First-principles data

Compound & Symmetry & Functional & Remark & Volume [Å³/atom] \\
\hline
VFe$_8$Pd$_3$ & Pmmm & DFT-PBEsol & doubtful & 12.3 \\